Computed values

PET-OMat-S (machine-learned potential) gives Sc3Te4 (C2/m) a lowest optical phonon at the zone centre (negative if imaginary) of 71.73 cm⁻¹.
PET-MAD-S 1.6 (machine-learned potential) predicts that NaBiW2S8 (C2/m) has a lowest optical phonon at the zone centre (negative if imaginary) of -29.46 cm⁻¹.